First-principles data

r2SCAN meta-GGA run on CoCrAs2 [Pmn21] finished: lattice parameter a = 3.674 Å, unit-cell edge length b = 5.267 Å, lattice parameter c = 6.251 Å, mass density = 7.160 g/cm³, average distance from each atom to its closest neighbor = 2.439 Å, closest atom–atom distance = 2.436 Å
r2SCAN meta-GGA run on Ba2Au4AlGe3 [P-4m2] finished: lattice parameter a = 4.579 Å, lattice parameter c = 10.80 Å
r2SCAN meta-GGA run on Zr2BTe [P63/mmc], Br at the Te position (Br_Te), 12.5% Br doping finished: lattice parameter a = 3.651 Å, lattice parameter c = 13.38 Å, mean dopant–neighbour distance over the 6 closest atoms = 2.986 Å, atomic volume change ΔΩ/Ω_0 = -0.547 %
DFT (PBEsol) run on β-NiAl, Cr at the Ni position (Cr_Ni), 25% Cr doping finished: lattice parameter a = 2.883 Å, mean dopant–neighbour distance over the 8 closest atoms = 2.497 Å, atomic volume change ΔΩ/Ω_0 = 2.115 %
r2SCAN meta-GGA run on Ti2Zr2MoC5 [R3m] finished: lattice parameter a = 3.172 Å, lattice parameter c = 38.88 Å
r²SCAN+D3(BJ) run on As8Se3 [R-3m], S substituting for Se (6-fold site), 1 in 12 finished: lattice parameter a = 3.737 Å, lattice parameter c = 61.12 Å, mean dopant–neighbour distance over the 6 closest atoms = 2.730 Å, atomic volume change ΔΩ/Ω_0 = -0.331 %
r2SCAN meta-GGA run on La3NiAlS7 [P63], Li at the Ni position (Li_Ni), sublattice concentration 1/4 (remark: not the ground state) finished: lattice parameter a = 10.16 Å, lattice parameter c = 6.100 Å, mean dopant–neighbour distance over the 6 closest atoms = 2.611 Å, atomic volume change ΔΩ/Ω_0 = -0.273 %
r2SCAN meta-GGA run on face-centered cubic Pd, Ge at a substitutional site (Ge_Pd), sublattice concentration 1/27 finished: lattice parameter a = 3.904 Å, mean dopant–neighbour distance over the 12 closest atoms = 2.735 Å, atomic volume change ΔΩ/Ω_0 = -0.206 %
r2SCAN meta-GGA run on Nb3Ga2C [P4132] finished: lattice parameter a = 7.058 Å, mass density = 8.128 g/cm³, average distance from each atom to its closest neighbor = 2.344 Å, closest atom–atom distance = 2.208 Å
r2SCAN meta-GGA run on Y2Pt5Si2 [P4/mmm] finished: lattice parameter a = 4.149 Å, lattice parameter c = 8.963 Å
r2SCAN meta-GGA run on rock salt PbTe finished: lattice parameter a = 6.537 Å; vs measured: a = 6.44 Å (300 K)
r2SCAN meta-GGA run on CaPtGe [Imm2] finished: lattice parameter a = 4.329 Å, unit-cell edge length b = 7.321 Å, lattice parameter c = 7.486 Å
r2SCAN meta-GGA run on alpha-PbO2 [Pbcn], Fe substituting for Pb, 6.25% Fe finished: lattice parameter a = 5.013 Å, unit-cell edge length b = 5.935 Å, lattice parameter c = 5.436 Å, mean dopant–neighbour distance over the 6 closest atoms = 1.888 Å, atomic volume change ΔΩ/Ω_0 = -1.682 %
r2SCAN meta-GGA run on Ba2HfO4 [I4/mmm], Lu at the Hf position (Lu_Hf), sublattice concentration 1/5 finished: lattice parameter a = 4.189 Å, lattice parameter c = 13.42 Å, mean dopant–neighbour distance over the 6 closest atoms = 2.172 Å, atomic volume change ΔΩ/Ω_0 = 1.357 %
r2SCAN meta-GGA run on AgTaF6 [P42/mcm], Zr at the Ta position (Zr_Ta), sublattice concentration 1/4 finished: lattice parameter a = 4.994 Å, lattice parameter c = 9.179 Å, mean dopant–neighbour distance over the 6 closest atoms = 2.025 Å, atomic volume change ΔΩ/Ω_0 = -2.240 %
r2SCAN meta-GGA run on MgRhZn [I4mm], Al substituting for Zn, 1 in 9 finished: lattice parameter a = 3.116 Å, lattice parameter c = 9.244 Å, mean dopant–neighbour distance over the 14 closest atoms = 2.853 Å, atomic volume change ΔΩ/Ω_0 = 0.405 %
HSE06 hybrid DFT run on AgCNS [Pnnm], Se substituting for N, 12.5% Se finished: lattice parameter a = 7.376 Å, unit-cell edge length b = 11.75 Å, lattice parameter c = 4.224 Å, mean dopant–nearest-neighbour distance = 1.753 Å, atomic volume change ΔΩ/Ω_0 = 3.652 %
r2SCAN meta-GGA run on Au5CuSn6 [P-31m] finished: lattice parameter a = 7.487 Å, lattice parameter c = 5.499 Å, mass density = 10.95 g/cm³, average distance from each atom to its closest neighbor = 2.755 Å, closest atom–atom distance = 2.749 Å
DFT (PBEsol) run on Fe3Pt [Pm-3n], Ni at the Pt position (Ni_Pt), sublattice concentration 1/8 finished: lattice parameter a = 4.634 Å, mean dopant–neighbour distance over the 12 closest atoms = 2.526 Å, atomic volume change ΔΩ/Ω_0 = -1.386 %
r2SCAN meta-GGA run on Ba7Bi3O2 [I4/mmm], Sb at the Bi position (Sb_Bi) (9-fold site), sublattice concentration 1/6 finished: lattice parameter a = 5.372 Å, lattice parameter c = 29.44 Å, mean dopant–neighbour distance over the 9 closest atoms = 3.700 Å, atomic volume change ΔΩ/Ω_0 = -0.407 %
DFT (PBEsol) run on EuHCl [P4/nmm] finished: lattice parameter a = 3.913 Å, lattice parameter c = 6.790 Å; vs measured: a = 4.074, c = 6.896 Å (PbFCl type)
r2SCAN meta-GGA run on Sc2NO [C2/c] finished: lattice parameter a = 6.321 Å, unit-cell edge length b = 12.62 Å, lattice parameter c = 5.472 Å, mass density = 4.461 g/cm³, average distance from each atom to its closest neighbor = 2.202 Å, conventional-cell β = 125.1 deg
HSE06 hybrid DFT run on Ba2LaTaO6 [R-3], Ca at the Ta position (Ca_Ta), sublattice concentration 1/4 finished: lattice parameter a = 6.176 Å, lattice parameter c = 14.91 Å, mean dopant–neighbour distance over the 6 closest atoms = 2.275 Å, atomic volume change ΔΩ/Ω_0 = 1.932 %
HSE06 hybrid DFT run on orthorhombic ZnSiN2 [Pna21], Bi at the Zn position (Bi_Zn), sublattice concentration 1/8 finished: lattice parameter a = 5.285 Å, unit-cell edge length b = 6.389 Å, lattice parameter c = 5.097 Å, mean dopant–neighbour distance over the 4 closest atoms = 2.394 Å, atomic volume change ΔΩ/Ω_0 = 4.466 %
DFT (PBEsol) run on AgCd2TlS4 [I-42m] finished: lattice parameter a = 5.853 Å, lattice parameter c = 11.60 Å, mass density = 5.558 g/cm³, average distance from each atom to its closest neighbor = 2.514 Å, average distance from Cd to its 4 nearest neighbors = 2.529 Å
HSE06 hybrid DFT run on kyanite (Al2SiO5) [P-1], Cu at the Si position (Cu_Si) (site 2 of 2), sublattice concentration 1/8 finished: lattice parameter a = 5.580 Å, unit-cell edge length b = 7.153 Å, lattice parameter c = 7.877 Å, mean dopant–neighbour distance over the 4 closest atoms = 1.796 Å, atomic volume change ΔΩ/Ω_0 = 0.957 %
DFT (PBEsol) run on Bi2Si3O9 [P63/m] finished: lattice parameter a = 6.804 Å, lattice parameter c = 9.594 Å
r2SCAN meta-GGA run on PbS [P63/mmc] finished: lattice parameter a = 4.123 Å, lattice parameter c = 7.334 Å, mass density = 7.359 g/cm³, average distance from each atom to its closest neighbor = 3.005 Å, closest atom–atom distance = 3.005 Å; vs measured: PbS (phase not stated): density 7500 kg/m³ (cubic)
r2SCAN meta-GGA run on Cd2SeTe [P3m1], Mg substituting for Cd (next to 1 Se and 3 Te), 1 in 16 finished: lattice parameter a = 4.485 Å, lattice parameter c = 14.63 Å, mean dopant–neighbour distance over the 4 closest atoms = 2.715 Å, atomic volume change ΔΩ/Ω_0 = -0.361 %
r2SCAN meta-GGA run on D019 MoIr3, Zr at the Ir position (Zr_Ir), 8.33% Zr doping finished: lattice parameter a = 5.538 Å, lattice parameter c = 4.444 Å, mean dopant–neighbour distance over the 12 closest atoms = 2.785 Å, atomic volume change ΔΩ/Ω_0 = 2.664 %
r2SCAN meta-GGA run on Ag2Al2SSe3 [C2], I at the S position (I_S), sublattice concentration 1/4 finished: lattice parameter a = 12.46 Å, unit-cell edge length b = 6.025 Å, lattice parameter c = 5.974 Å, mean dopant–neighbour distance over the 4 closest atoms = 2.939 Å, atomic volume change ΔΩ/Ω_0 = 3.996 %
r2SCAN meta-GGA run on Ba2BiTaO6 [R-3], Zr substituting for Ta, 1 in 4 finished: lattice parameter a = 6.097 Å, lattice parameter c = 14.75 Å, mean dopant–neighbour distance over the 6 closest atoms = 2.092 Å, atomic volume change ΔΩ/Ω_0 = 0.145 %